First-principles data

Within PBE, Ti2NbCN2 [Immm] is found to have an electronic DOS in a window of about ±0.2 eV centered on the Fermi energy of 0.379 states/eV per atom. The (100) face of TiCoNiSi6 [I4mm] (3.6 Å slab) was studied in LDA, where its work function equals 4.9 eV. The (10-10) face of PtCdAl2 [P-3m1] (3.6 Å slab) was studied in PBEsol, where its electronic DOS in a window of about ±0.2 eV centered on the Fermi energy equals 0.587 states/eV per atom. Al4As3P [P-43m] was studied in rSCAN (remark: doubtful: it includes the strain energy of another functional's geometry), where its formation energy per atom equals -0.7 eV per atom. The K_{Ba} defect in Ba2CaWO6 [I4/m] (1 out of 6) was studied in r2SCAN, where its net spin magnetic moment per cell equals 0.999 μ_B and its maximum site-projected spin moment equals 0.108 μ_B. Within LDA, a neutral N vacancy (site 5 of 6) in InGa5N6 [P3m1] (36-atom cell) (remark: doubtful) is found to have a net spin magnetic moment per cell of 0.215 μ_B and a maximum site-projected spin moment of 0.035 μ_B. Within vdW-DF-cx, the Va_{As}[0] defect in Al2AsP [P-4m2] (supercell size: 32 atoms) is found to have a net spin magnetic moment per cell of 0.926 μ_B and a maximum site-projected spin moment of 0.129 μ_B. The (010) surface of Mg3Se2S [Cmc21] (10.8 Å film) was studied in HSE06@PBE, where its EA equals 3.2 eV. Within PBE, MgCuPI [Pmm2] is found to have a formation energy per atom of -0.3 eV per atom. A two-dimensional crystal of Cr2I5Br was studied in vdW-DF2 (remark: doubtful), where its VBM depth below vacuum equals 5.7 eV. The P_{S} defect in molybdenite (MoS2) [P6_3/mmc] (1-in-16 doping, with +0.75% equibiaxial strain parallel to (0001)) was studied in PBE+D3(BJ), where its substitutional energy equals 1.7 eV. Within optB86b-vdW, the (110) face of Pt2Mo-type VNi2 (10.2 Å slab) (remark: doubtful: it includes the strain energy of another functional's geometry) is found to have a specific surface energy of 2.6 J/m². Within PBEsol, GaAl4 [C2/m] is found to have a minimum distance between any two atoms of 2.829 Å. A sheet of 1T-TiSe2 [P-3m1] (1 layer) was studied in r²SCAN+D3(BJ)-ATM, where its work function equals 5.4 eV. Within PBEsol, the (10-10) face of BaTaS3 [P6_3/mmc] (11.7 Å slab) is found to have an avg. NN distance r_NN of 2.614 Å, a distance between the top and bottom atomic planes of the slab of 10.01 Å and a minimum distance between any two atoms of 2.450 Å. Within PBE, the (001) face of ZrTi2N3 [Immm] (9.3 Å slab) is found to have a specific surface energy of 2.7 J/m². The (001) face of HfZrO4 [P2_1/c] (8.0 Å slab) was studied in PBE (remark: doubtful: it includes the strain energy of another functional's geometry), where its specific surface energy equals 1.5 J/m². The Va_{As}[0] defect (next to 3 Ga and 1 In) in InGa2AlAs4 [Pm] (32-atom supercell, referenced to the pure elements) was studied in PBE (remark: doubtful), where its E_f equals 2.4 eV. Within LDA, the Va_{Al}[0] defect (next to 3 As and 1 Sb) in In4Al2As3Sb3 [P1] (24-atom supercell, referenced to the pure elements) (remark: doubtful: it includes the strain energy of another functional's geometry) is found to have an E_f of 3.0 eV. Within PBE, the (100) face of NaAlGe [P4/nmm] (8.3 Å slab) (remark: doubtful: it includes the strain energy of another functional's geometry) is found to have a specific surface energy of 0.6 J/m². Within PBE, Pt2Ga3 [P-3m1] (remark: doubtful: it includes the strain energy of another functional's geometry) is found to have a formation energy per atom of -0.6 eV per atom. CdPtF6 [R-3] was studied in B3LYP, where its calculated widest band gap in the vicinity of the Fermi level equals 4.625 eV and its calculated gap between the highest occupied and lowest unoccupied levels equals 4.625 eV. Within vdW-DF-cx, a two-dimensional crystal of InS [R3m] (4-layer slab) (remark: doubtful) is found to have an EA of 5.0 eV. Within PBEsol, K3TaNb2O9 [P4mm] is found to have a calculated widest band gap in the vicinity of the Fermi level of 1.524 eV and a calculated gap between the highest occupied and lowest unoccupied levels of 1.524 eV.